Simulation summary

Ce2ZrO6 (space group P-3m1) by DFT-PBEsol -> length of lattice vector a 3.758 Å, unit-cell edge length c 9.085 Å, ρ 6.984 g cm⁻³, mean nearest-neighbor separation 2.241 Å
NaTlV2O6 (space group C2/c) by PBE+U -> length of lattice vector a 10.96 Å, lattice constant b 10.42 Å, unit-cell edge length c 6.004 Å, β angle of the conventional unit cell 105.0 degrees